First-principles data

Within DFT (PBEsol), thallium at the indium position (Tl(In)) in InNaRb2I4 (#10) (site fraction 1/4) is found to have a substitution energy of -0.42 eV.

Within DFT (r2SCAN), chlorine at the selenium position (Cl(Se)) in a sheet of PtSSe (site fraction 1/12) is found to have a substitution energy of 0.76 eV.

Within r²SCAN+SOC, beryllium at the aluminum position (Be(Al)) (site 1 of 3) in Al3Ga5As7Sb (#6) (site fraction 1/6) (remark: doubtful: it includes the strain energy of another functional's geometry) is found to have a substitution energy of 1.10 eV.

Within DFT (PBEsol), aluminum at the germanium position (Al(Ge)) in GeSi5 (#6) (site fraction 1/8) (remark: doubtful) is found to have a substitution energy of 0.57 eV.

Within DFT (PBEsol), molybdenum at the phosphorus position (Mo(P)) in monazite-type BiPO4 (#14) (site fraction 1/4) is found to have a substitution energy of 2.82 eV.

Yttrium at the strontium position (Y(Sr)) in TaSrNO2 (#108) (site fraction 1/8) was studied in hybrid DFT (HSE06) (remark: doubtful: it includes the strain energy of another functional's geometry), where its substitution energy equals 0.22 eV.

Zirconium at the tantalum position (Zr(Ta)) in PdTa2S6 (#12) (site fraction 1/6) was studied in rVV10, where its substitution energy equals -0.88 eV.

Sulfur at the nitrogen position (S(N)) in H6AsNO4 (#122) (site fraction 1/4) was studied in DFT (PBEsol) (remark: doubtful: the cell's symmetry or starting geometry may have kept it from a lower structure), where its substitution energy equals 3.82 eV.

Silver at the aluminum position (Ag(Al)) in Heusler AlCu2Ti (site fraction 1/8) was studied in DFT (PBEsol), where its substitution energy equals 0.89 eV.

Cobalt at the zinc position (Co(Zn)) (site 2 of 3) in Al3Zn4AgY2 (#21) (site fraction 1/12) was studied in DFT (r2SCAN) (remark: doubtful), where its substitution energy equals 0.48 eV.

Cobalt at the platinum position (Co(Pt)) in PtSr2H4 (#139) (site fraction 1/5) was studied in r²SCAN+rVV10, where its substitution energy equals 2.58 eV.

Within PET-OMat-S (machine-learned potential), Nb substituting for Co in Co3Si (P63/mmc) (1 in 18) is found to have a substitution energy of 0.17 eV.

N substituting for C (site 1 of 2) in Hf4C3O (Cmmm) (1 in 12) was studied in DFT (PBEsol), where its substitution energy equals -1.63 eV.

Within BEEF-vdW, barium at the lanthanum position (Ba(La)) (12-fold site) in BiCu2La5 (#140) (site fraction 1/20) (remark: doubtful: it includes the strain energy of another functional's geometry) is found to have a substitution energy of 0.56 eV.

Cobalt at the phosphorus position (Co(P)) (site 2 of 2) in α-CdP2 (site fraction 1/16) was studied in TM (remark: doubtful: it includes the strain energy of another functional's geometry), where its substitution energy equals 2.67 eV.

Phosphorus at the oxygen position (P(O)) (5-fold site) in V2MgO6 (#12) (site fraction 1/36) was studied in DFT (PBEsol), where its substitution energy equals 5.28 eV.